At the PBEsol (partly with r2SCAN force constants) + T-matrix and Boltzmann transport level, interstitial Au in wurtzite AlN in P63mc (charge +1, no free-carrier scattering, 1e20 defects/cm³) (remark: the same calculation in r2SCAN missed its lab check on dopants that give free carriers; the defect's scattering is probably a little low; rough, as an atom is too loosely held to be harmonic) shows a mean phonon-defect scattering rate τ⁻¹ at 2 THz from the force-constant perturbation V_K alone of 1.3 ns⁻¹, a mean phonon-defect scattering rate τ⁻¹ at 3 THz from the force-constant perturbation V_K alone of 12 ns⁻¹, a mean phonon-defect scattering rate τ⁻¹ at 4 THz from the force-constant perturbation V_K alone of 110 ns⁻¹, a mean phonon-defect scattering rate τ⁻¹ at 6 THz from the force-constant perturbation V_K alone of 150 ns⁻¹, a mean phonon-defect scattering rate τ⁻¹ at 8 THz from the force-constant perturbation V_K alone of 170 ns⁻¹ and a mean phonon-defect scattering rate τ⁻¹ at 12 THz from the force-constant perturbation V_K alone of 210 ns⁻¹.
According to r2SCAN + T-matrix and Boltzmann transport, a Si_Zn center in sphalerite SeZn (charge +2, no free-carrier scattering, 1e20 defects/cm³) (remark: this method missed its lab check on dopants that give free carriers; the defect's scattering is probably a little low) has a mean phonon-defect scattering rate τ⁻¹ at 0.5 THz from the force-constant perturbation V_K alone of 0.023 ns⁻¹, a mean phonon-defect scattering rate τ⁻¹ at 1 THz from the force-constant perturbation V_K alone of 0.45 ns⁻¹, a mean phonon-defect scattering rate τ⁻¹ at 1.5 THz from the force-constant perturbation V_K alone of 8.1 ns⁻¹, a mean phonon-defect scattering rate τ⁻¹ at 2 THz from the force-constant perturbation V_K alone of 65 ns⁻¹ and a mean phonon-defect scattering rate τ⁻¹ at 3 THz from the force-constant perturbation V_K alone of 54 ns⁻¹.
According to HSE06 (partly with r2SCAN force constants) + T-matrix and Boltzmann transport, a Ti_C center in 4H-CSi (4H polytype, hexagonal (h) C site, charge +1, 1 unpaired electron, Ti relaxed off the site, like an interstitial beside a vacancy, no free-carrier scattering, 1e20 defects/cm³) (remark: the same calculation in r2SCAN missed its lab check on dopants that give free carriers; the defect's scattering is probably a little low; leaves out scattering by the defect's spin or reorientation; from a small supercell, whose images affect the defect strongly) has a mean phonon-defect scattering rate τ⁻¹ at 2 THz from the force-constant perturbation V_K alone of 0.40 ns⁻¹, a mean phonon-defect scattering rate τ⁻¹ at 3 THz from the force-constant perturbation V_K alone of 2.4 ns⁻¹, a mean phonon-defect scattering rate τ⁻¹ at 4 THz from the force-constant perturbation V_K alone of 9.8 ns⁻¹, a mean phonon-defect scattering rate τ⁻¹ at 6 THz from the force-constant perturbation V_K alone of 140 ns⁻¹, a mean phonon-defect scattering rate τ⁻¹ at 8 THz from the force-constant perturbation V_K alone of 190 ns⁻¹ and a mean phonon-defect scattering rate τ⁻¹ at 12 THz from the force-constant perturbation V_K alone of 180 ns⁻¹.
At the HSE06 (partly with r2SCAN force constants) + T-matrix and Boltzmann transport level, interstitial H in ZnInGaO4 in R3m (ordered model, charge +1, no free-carrier scattering, 1e20 defects/cm³) (remark: the same calculation in r2SCAN missed its lab check on dopants that give free carriers; the defect's scattering is probably a little low; the real, disordered material conducts heat much less well; rough, as an atom is too loosely held to be harmonic) shows a mean phonon-defect scattering rate τ⁻¹ at 1.5 THz from the force-constant perturbation V_K alone of 11 ns⁻¹.
According to HSE06 (partly with r2SCAN force constants) + T-matrix and Boltzmann transport, an O_Te center in zinc-blende TeZn (neutral, O relaxed off the site, 1e20 defects/cm³) (remark: the same calculation in r2SCAN missed its lab check) has a mean phonon-defect scattering rate τ⁻¹ at 0.5 THz from the force-constant perturbation V_K alone of 0.40 ns⁻¹, a mean phonon-defect scattering rate τ⁻¹ at 1 THz from the force-constant perturbation V_K alone of 25 ns⁻¹, a mean phonon-defect scattering rate τ⁻¹ at 1.5 THz from the force-constant perturbation V_K alone of 46 ns⁻¹ and a mean phonon-defect scattering rate τ⁻¹ at 2 THz from the force-constant perturbation V_K alone of 79 ns⁻¹.
At the PBEsol (partly with r2SCAN force constants) + T-matrix and Boltzmann transport level, a Fe_Ga center in β-Ga2O3 (octahedral Ga site, charge +1, 2 unpaired electrons, no free-carrier scattering, 1e20 defects/cm³) (remark: the same calculation in r2SCAN missed its lab check on dopants that give free carriers; the defect's scattering is probably a little low; leaves out scattering by the defect's spin or reorientation; the change in the bonds probably reaches beyond the atoms calculated; sensitive to a small gap between the defect's levels) shows a mean phonon-defect scattering rate τ⁻¹ at 1.5 THz from the force-constant perturbation V_K alone of 0.56 ns⁻¹, a mean phonon-defect scattering rate τ⁻¹ at 2 THz from the force-constant perturbation V_K alone of 2.7 ns⁻¹, a mean phonon-defect scattering rate τ⁻¹ at 3 THz from the force-constant perturbation V_K alone of 8.4 ns⁻¹, a mean phonon-defect scattering rate τ⁻¹ at 4 THz from the force-constant perturbation V_K alone of 31 ns⁻¹ and a mean phonon-defect scattering rate τ⁻¹ at 6 THz from the force-constant perturbation V_K alone of 43 ns⁻¹.
According to PBEsol (partly with r2SCAN force constants) + T-matrix and Boltzmann transport, a Mg_C center in cubic diamond (C) (neutral, 2 unpaired electrons, 1e20 defects/cm³) (remark: the same calculation in r2SCAN missed its lab check; leaves out scattering by the defect's spin or reorientation; rough, as its spin state depends on the k-points; sensitive to a small gap between the defect's levels) has a mean phonon-defect scattering rate τ⁻¹ at 4 THz from the force-constant perturbation V_K alone of 60 ns⁻¹, a mean phonon-defect scattering rate τ⁻¹ at 6 THz from the force-constant perturbation V_K alone of 420 ns⁻¹, a mean phonon-defect scattering rate τ⁻¹ at 8 THz from the force-constant perturbation V_K alone of 140 ns⁻¹, a mean phonon-defect scattering rate τ⁻¹ at 12 THz from the force-constant perturbation V_K alone of 320 ns⁻¹, a mean phonon-defect scattering rate τ⁻¹ at 16 THz from the force-constant perturbation V_K alone of 230 ns⁻¹ and a mean phonon-defect scattering rate τ⁻¹ at 24 THz from the force-constant perturbation V_K alone of 160 ns⁻¹.
At the r2SCAN + T-matrix and Boltzmann transport level, a Zr_Mg center in rock-salt MgO (charge +1, 1 unpaired electron, no free-carrier scattering, 1e20 defects/cm³) (remark: this method missed its lab check on dopants that give free carriers; the defect's scattering is probably a little low; leaves out scattering by the defect's spin or reorientation) shows a mean phonon-defect scattering rate τ⁻¹ at 2 THz from the force-constant perturbation V_K alone of 0.44 ns⁻¹, a mean phonon-defect scattering rate τ⁻¹ at 3 THz from the force-constant perturbation V_K alone of 2.2 ns⁻¹, a mean phonon-defect scattering rate τ⁻¹ at 4 THz from the force-constant perturbation V_K alone of 6.8 ns⁻¹, a mean phonon-defect scattering rate τ⁻¹ at 6 THz from the force-constant perturbation V_K alone of 25 ns⁻¹, a mean phonon-defect scattering rate τ⁻¹ at 8 THz from the force-constant perturbation V_K alone of 71 ns⁻¹ and a mean phonon-defect scattering rate τ⁻¹ at 12 THz from the force-constant perturbation V_K alone of 170 ns⁻¹.
At the r2SCAN + T-matrix and Boltzmann transport level, an Ir_Si center in zinc-blende GeSi (ordered model, charge +1, no free-carrier scattering, 1e20 defects/cm³) (remark: this method missed its lab check on dopants that give free carriers; the real, disordered material conducts heat much less well) shows a mean phonon-defect scattering rate τ⁻¹ at 0.5 THz from the force-constant perturbation V_K alone of 0.0069 ns⁻¹, a mean phonon-defect scattering rate τ⁻¹ at 1 THz from the force-constant perturbation V_K alone of 0.10 ns⁻¹, a mean phonon-defect scattering rate τ⁻¹ at 1.5 THz from the force-constant perturbation V_K alone of 0.49 ns⁻¹, a mean phonon-defect scattering rate τ⁻¹ at 2 THz from the force-constant perturbation V_K alone of 1.5 ns⁻¹, a mean phonon-defect scattering rate τ⁻¹ at 3 THz from the force-constant perturbation V_K alone of 21 ns⁻¹ and a mean phonon-defect scattering rate τ⁻¹ at 4 THz from the force-constant perturbation V_K alone of 39 ns⁻¹.
According to r2SCAN + T-matrix and Boltzmann transport, a Sn_P center in cubic AlP (charge +1, 2 unpaired electrons, no free-carrier scattering, 1e20 defects/cm³) (remark: this method missed its lab check on dopants that give free carriers; the defect's scattering is probably a little low; leaves out scattering by the defect's spin or reorientation; rough, as its electronic state depends on the k-points) has a mean phonon-defect scattering rate τ⁻¹ at 1 THz from the force-constant perturbation V_K alone of 3.5 ns⁻¹, a mean phonon-defect scattering rate τ⁻¹ at 1.5 THz from the force-constant perturbation V_K alone of 52 ns⁻¹, a mean phonon-defect scattering rate τ⁻¹ at 2 THz from the force-constant perturbation V_K alone of 500 ns⁻¹, a mean phonon-defect scattering rate τ⁻¹ at 3 THz from the force-constant perturbation V_K alone of 130 ns⁻¹, a mean phonon-defect scattering rate τ⁻¹ at 4 THz from the force-constant perturbation V_K alone of 160 ns⁻¹ and a mean phonon-defect scattering rate τ⁻¹ at 6 THz from the force-constant perturbation V_K alone of 130 ns⁻¹.
According to PBEsol (partly with r2SCAN force constants) + T-matrix and Boltzmann transport, interstitial Mn in α-Al2O3 in R-3c (charge +3, 2 unpaired electrons, no free-carrier scattering, 1e20 defects/cm³) (remark: the same calculation in r2SCAN missed its lab check on dopants that give free carriers; the defect's scattering is probably a little low; leaves out scattering by the defect's spin or reorientation) has a mean phonon-defect scattering rate τ⁻¹ at 2 THz from the force-constant perturbation V_K alone of 2.4 ns⁻¹, a mean phonon-defect scattering rate τ⁻¹ at 3 THz from the force-constant perturbation V_K alone of 12 ns⁻¹, a mean phonon-defect scattering rate τ⁻¹ at 4 THz from the force-constant perturbation V_K alone of 39 ns⁻¹, a mean phonon-defect scattering rate τ⁻¹ at 6 THz from the force-constant perturbation V_K alone of 220 ns⁻¹, a mean phonon-defect scattering rate τ⁻¹ at 8 THz from the force-constant perturbation V_K alone of 220 ns⁻¹ and a mean phonon-defect scattering rate τ⁻¹ at 12 THz from the force-constant perturbation V_K alone of 250 ns⁻¹.
According to r2SCAN + T-matrix and Boltzmann transport, a Cr_Hf center in baddeleyite-type HfO2 (charge -1, 3 unpaired electrons, no free-carrier scattering, 1e20 defects/cm³) (remark: this method missed its lab check on dopants that give free carriers; the defect's scattering is probably a little low; leaves out scattering by the defect's spin or reorientation; the host's anharmonic force constants fit less well than usual) has a mean phonon-defect scattering rate τ⁻¹ at 1.5 THz from the force-constant perturbation V_K alone of 1.1 ns⁻¹, a mean phonon-defect scattering rate τ⁻¹ at 2 THz from the force-constant perturbation V_K alone of 4.6 ns⁻¹, a mean phonon-defect scattering rate τ⁻¹ at 3 THz from the force-constant perturbation V_K alone of 41 ns⁻¹, a mean phonon-defect scattering rate τ⁻¹ at 4 THz from the force-constant perturbation V_K alone of 46 ns⁻¹, a mean phonon-defect scattering rate τ⁻¹ at 6 THz from the force-constant perturbation V_K alone of 46 ns⁻¹ and a mean phonon-defect scattering rate τ⁻¹ at 8 THz from the force-constant perturbation V_K alone of 62 ns⁻¹.
At the PBEsol (partly with r2SCAN force constants) + T-matrix and Boltzmann transport level, a Fe_i center in wurtzite GaN in P63mc, No. 186 (charge +2, 4 unpaired electrons, no free-carrier scattering, 1e20 defects/cm³) (remark: the same calculation in r2SCAN missed its lab check on dopants that give free carriers; the defect's scattering is probably a little low; leaves out scattering by the defect's spin or reorientation) shows a mean phonon-defect scattering rate τ⁻¹ at 1 THz from the force-constant perturbation V_K alone of 0.13 ns⁻¹, a mean phonon-defect scattering rate τ⁻¹ at 1.5 THz from the force-constant perturbation V_K alone of 0.83 ns⁻¹, a mean phonon-defect scattering rate τ⁻¹ at 2 THz from the force-constant perturbation V_K alone of 3.7 ns⁻¹, a mean phonon-defect scattering rate τ⁻¹ at 3 THz from the force-constant perturbation V_K alone of 46 ns⁻¹, a mean phonon-defect scattering rate τ⁻¹ at 4 THz from the force-constant perturbation V_K alone of 150 ns⁻¹ and a mean phonon-defect scattering rate τ⁻¹ at 6 THz from the force-constant perturbation V_K alone of 120 ns⁻¹.
According to r2SCAN + T-matrix and Boltzmann transport, a K_Si center in diamond cubic Si in Fd-3m, No. 227 (neutral, 1 unpaired electron, K relaxed off the site, 1e20 defects/cm³) (remark: this method missed its lab check; leaves out scattering by the defect's spin or reorientation; rough, as an atom is too loosely held to be harmonic) has a mean phonon-defect scattering rate τ⁻¹ at 1 THz from the force-constant perturbation V_K alone of 0.70 ns⁻¹, a mean phonon-defect scattering rate τ⁻¹ at 1.5 THz from the force-constant perturbation V_K alone of 74 ns⁻¹, a mean phonon-defect scattering rate τ⁻¹ at 2 THz from the force-constant perturbation V_K alone of 74 ns⁻¹, a mean phonon-defect scattering rate τ⁻¹ at 3 THz from the force-constant perturbation V_K alone of 130 ns⁻¹, a mean phonon-defect scattering rate τ⁻¹ at 4 THz from the force-constant perturbation V_K alone of 190 ns⁻¹ and a mean phonon-defect scattering rate τ⁻¹ at 6 THz from the force-constant perturbation V_K alone of 190 ns⁻¹.